Simulation summary

* In4Ga3N7 (Cm), Ti_In (site 3 of 4), 1/12 substitution: r2SCAN meta-GGA lattice constant a 5.834 Å, lattice constant b 3.367 Å, lattice constant c 19.55 Å, mean distance from the doped site to its 4 nearest neighbours 1.929 Å, change in volume per atom -0.857 %
* LiHFeAsO5 (P-1), Pb substituting for Li, 1 in 4: DFT (PBEsol) (remark: not the ground state) net spin moment of the cell 19 μB, largest spin moment on one atom 3.872 μB
* ordered In0.25Al0.75Sb0.75As0.25 (P1): HSE06 hybrid DFT hole mass (harmonic mean over directions) 0.195 m_e, energy of mixing from InAl3Sb4 and InAl3As4 in the Cm structure 18.70 meV/atom
* (010) Tl2HfSe3 surface (P21/m), thickness t = 5.9 Å: PET-MAD-S 1.6 (machine-learned potential) surface energy 0.45 J/m²
* Sc2Zr2Ag (I4/mmm), neutral Sc_Zr, 25-atom cell, μ_i = μ_i(pure element): HSE06 hybrid DFT (remark: doubtful: it includes the strain energy of another functional's geometry) defect formation energy -0.01 eV
* SrTa4O11 (P6322), Bi_Ta (site 1 of 2), 1/8 substitution: r2SCAN meta-GGA lattice constant a 6.289 Å, lattice constant c 12.45 Å, mean distance from the doped site to its 6 nearest neighbours 2.087 Å, change in volume per atom 1.570 %
* Lu2NiGa (P4/mmm): DFT (PBEsol) volume 18.9 Å³ per atom
* ordered Mg0.5Hg0.5SnP2 (I-4), As_P, 1/16 substitution: vdW-DF-cx (remark: doubtful: it includes the strain energy of another functional's geometry) substitution energy 0.00 eV
* Li5AlS4 (P21/m), neutral Al_S (site 2 of 3), supercell size: 40 atoms: DD-RSH-CAM (remark: doubtful) calculated widest gap near the Fermi level 2.123 eV
* (11-20) BeHgS2 surface (R3m), thickness t = 9.3 Å: DFT-LDA (remark: doubtful: it includes the strain energy of another functional's geometry) surface energy 0.41 J/m²
* Mn2FeCo (R3m), (11-20) surface, 7.3 Å film: MACE-MPA-0 (machine-learned potential) surface energy 2.66 J/m²
* NaLa2TaO6 (R3), neutral Na_La (site 1 of 2), supercell size: 30 atoms: r2SCAN meta-GGA net spin moment of the cell 2 μB
* Mg3MoN4 (C2/m), neutral V_Mg (site 2 of 2), 48-atom cell, μ_i = μ_i(pure element): r2SCAN+D3(BJ)-ATM (remark: doubtful: it includes the strain energy of another functional's geometry) defect formation energy 6.65 eV
* Y4GaAsS2 (P2/m), O_S (site 2 of 2), 1/8 substitution: DFT-LDA density of states within about 0.4 eV of the Fermi level 0.358 states/eV per atom
* LaY5Sn3N2 (Imm2): SevenNet-0 (machine-learned potential) transverse speed of sound in a polycrystal 1.820 km/s, elastic Debye temperature 206.6 K
* PtAu3 (Pmmm), neutral Pt_Au (next to 8 Au and 4 Pt), supercell size: 32 atoms: AM05 density of states within about 0.4 eV of the Fermi level 0.479 states/eV per atom
* Ti12AgIn3 (P4/mmm), Cd_In (site 2 of 2), 1/6 substitution: vdW-DF-C09 density of states within about 0.4 eV of the Fermi level 1.363 states/eV per atom
* Ga2Al2AsSb3 (Pm), Te substituting for As (next to 1 Al and 3 Ga), 1 in 4: r2SCAN+D3(BJ)-ATM calculated widest gap near the Fermi level 0.819 eV, calculated gap between filled and empty levels 0.000 eV
* (010) LaMoO4 surface (C2/c), thickness t = 17.2 Å: r2SCAN meta-GGA electron affinity 3.41 eV
* (110) TaNb2W3 surface (P4/mmm), thickness t = 6.8 Å: DFT-LDA (remark: doubtful: it includes the strain energy of another functional's geometry) surface energy 3.43 J/m²
* IrIn2O6 (P42/mnm), (001) surface, 9.8 Å film: HSE06 hybrid DFT ionization potential 5.55 eV
* BeNi2Si (P4/mmm), neutral Be vacancy, 32-atom cell, from the pure elements: r2SCAN meta-GGA defect formation energy 1.42 eV
* (11-20) ScSH surface (P-6m2), thickness t = 6.9 Å: DFT-LDA electron affinity 4.12 eV
* ScPt2Ag (I4/mmm), Cd_Ag, 1/8 substitution: DFT (PBEsol) density of states within about 0.4 eV of the Fermi level 0.357 states/eV per atom